Calculated properties

diffusion of the interstitial H along the coincidence interface of IrAl(110) with Ta-terminated WC-type TaN(0001), matched at 9:16 surface cells, rotated by 5.9°, TaN strained by -0.4% and -4.2% by DFT-r2SCAN (remark: this method missed its lab check; an idealized interface) => segregation energy from the same defect in bulk IrAl (negative if bound) -1.64 eV